DFT results

compound & symmetry & functional & result \\
\hline
Cs$_2$EuV$_4$O$_{12}$ & P4/mmm, no. 123 & DFT (r2SCAN) & magnetic moment at the Eu site 6.49 μB; magnetic moment at the V site 0.08 μB \\
K2U2TiSe6 & C2/m & r2SCAN+rVV10 & magnetic moment at the U site 2.27 μB; magnetic moment at the Ti site 1.04 μB \\
rhombohedral CsZn₂PuBr₈ & R3̄ & r2SCAN+rVV10 & magnetic moment at the Pu site 4.81 μB \\
Ta$_3$Fe & P2$_1$/m, no. 11 & DFT (r2SCAN) & magnetic moment at the Fe site 0.56 μB \\
NiRh$_{18}$Zn$_{10}$B$_8$ & P4/mbm, no. 127 & DFT (r2SCAN) & magnetic moment at the Ni site 1.06 μB \\
Co$_3$Ni & P4/mmm, no. 123 & DFT (r2SCAN) & magnetic moment at the Ni site 0.77 μB \\
MgGa$_2$VO$_6$ & P1, no. 1 & r2SCAN+U & magnetic moment at the V site 0.77 μB \\
Pd$_8$Pt$_3$Au & P$\bar{1}$, no. 2 & DFT (r2SCAN) & magnetic moment at the Au site 0.06 μB \\
MgCo & P4/nmm, no. 129 & DFT (r2SCAN) & magnetic moment at the Mg site -0.03 μB; magnetic moment at the Co site 1.93 μB \\
VRh$_4$Zn$_3$ & Pmmm, no. 47 & DFT (r2SCAN) & magnetic moment at the V site 0.40 μB \\
Cs$_3$GdP$_2$S$_8$ & P2$_1$, no. 4 & r2SCAN+rVV10 & magnetic moment at the Gd site 6.98 μB \\
FeRh9Pt2 & P4/mmm & DFT (r2SCAN) & magnetic moment at the Fe site 3.39 μB \\
protactinium(IV) chloride & I4$_1$/a, no. 88 & r2SCAN+rVV10 & magnetic moment at the Pa site 0.92 μB \\
ScNiRhPt & Pmmm & DFT (r2SCAN) & magnetic moment at the Sc site -0.07 μB; magnetic moment at the Ni site 0.77 μB; magnetic moment at the Rh site 0.34 μB; magnetic moment at the Pt site 0.15 μB \\
Cr$_2$HfS$_4$ & C2/m, no. 12 & DFT (r2SCAN) & magnetic moment at the Cr site 3.14 μB; magnetic moment at the Hf site 0.18 μB \\
SrRhF6 & R-3 & DFT (r2SCAN) & magnetic moment at the Rh site 0.58 μB \\
CrPd$_{14}$Au & P4/mmm, no. 123 & DFT (r2SCAN) & magnetic moment at the Cr site 3.33 μB \\
Cs$_2$NpB$_2$O$_7$ & C2/c, no. 15 & r2SCAN+U & magnetic moment at the Np site 0.85 μB \\
CoZn4 & I4/m & DFT (r2SCAN) & magnetic moment at the Co site 1.27 μB \\
Ag$_2$CuF$_4$ & Cmmm, no. 65 & r2SCAN+U & magnetic moment at the Cu site 0.80 μB \\
TaNb$_3$Te$_8$ & P$\bar{6}$m2, no. 187 & r2SCAN+rVV10 & magnetic moment at the Ta site -0.44 μB \\
CuGaCr$_4$Te$_8$ & F$\bar{4}$3m, no. 216 & r2SCAN+rVV10 & magnetic moment at the Cu site -0.10 μB; magnetic moment at the Cr site 3.11 μB \\
Fr$_2$LiEuCl$_6$ & Fm$\bar{3}$m, no. 225 & r2SCAN+rVV10 & magnetic moment at the Eu site 6.13 μB; magnetic moment at the Cl site -0.03 μB \\
Eu$_3$Rh$_4$Pb$_{13}$ & Pm$\bar{3}$n, no. 223 & DFT (r2SCAN) & magnetic moment at the Rh site -0.02 μB \\
SrCoNi & Imma & DFT (r2SCAN) & magnetic moment at the Sr site -0.10 μB; magnetic moment at the Ni site 0.33 μB; magnetic moment at the Co site 1.81 μB \\
TaNb$_2$VTe$_8$ & R3m, no. 160 & r2SCAN+rVV10 & magnetic moment at the Ta site 0.45 μB; magnetic moment at the V site 1.33 μB \\
UZrN$_2$ & R$\bar{3}$m, no. 166 & DFT (r2SCAN) & magnetic moment at the U site 1.64 μB; magnetic moment at the N site -0.05 μB \\
EuRhGeH & P4/nmm, no. 129 & DFT (r2SCAN) & magnetic moment at the Eu site 6.52 μB \\
Fe$_2$Co$_2$Pt$_3$ & Cmmm, no. 65 & DFT (r2SCAN) & magnetic moment at the Fe site 3.24 μB; magnetic moment at the Co site 2.12 μB \\
SrPdRuO6 & P312 & DFT (r2SCAN) & magnetic moment at the Ru site 1.04 μB \\
K2NaUCl6 & P21/c & r2SCAN+U & magnetic moment at the U site 2.72 μB \\
Na2LaHgF8 & P-1 & DFT (r2SCAN) & magnetic moment at the Hg site 0.33 μB \\